Crystal	System	Functional	Result
TaCl5 adsorbed on α-cristobalite SiO2(101) with 4.9 Si-CH3 per nm²	molecularly adsorbed at 0.61 per nm²	r2SCAN+rVV10	surface distortion energy 0.05 eV; deformation energy of the adsorbate 0.13 eV; adsorbate-surface interaction energy relative to the deformed fragments -0.54 eV; non-local dispersion part of the adsorption energy -0.35 eV; ΔZPE of adsorption 0.01 eV; highest harmonic wavenumber of the adsorbate 422 cm^-1
CHF3 adsorbed on H-terminated Si(111), with one H on each top Si atom	molecularly adsorbed at 0.87 per nm²	r2SCAN+rVV10	surface distortion energy 0.00 eV; deformation energy of the adsorbate 0.00 eV; adsorbate-surface interaction energy relative to the deformed fragments -0.14 eV; non-local dispersion part of the adsorption energy -0.11 eV; ΔZPE of adsorption 0.01 eV; highest harmonic wavenumber of the adsorbate 3095 cm^-1
P(OEt)3 adsorbed on hydroxylated α-Al2O3(0001), with 15.3 bridging OH per nm²	molecularly adsorbed at 0.73 per nm²	r2SCAN+rVV10	surface distortion energy 0.07 eV; deformation energy of the adsorbate 0.18 eV; adsorbate-surface interaction energy relative to the deformed fragments -1.30 eV; non-local dispersion part of the adsorption energy -0.61 eV